Computed values

MS-B86bl predicts that Mo₃CoNi₂Si₃ [Imm2] has an electronic density of states near the Fermi level (within about 0.2 eV) of 0.797 states/eV per atom.

rVV10 predicts that a sheet of SiSe [Cmc21] (1 layer) has an energy of cleavage of 0.35 J m⁻².

PET-OMat-S (machine-learned potential) predicts that the (110) AuInSb surface [F-43m] (7.1 Å thick film) has a surface energy of 0.31 J m⁻².

TPSS predicts that SrCaMgAsSb [Cmc2₁] has a directionally averaged hole effective mass (harmonic mean) of 0.609 mₑ.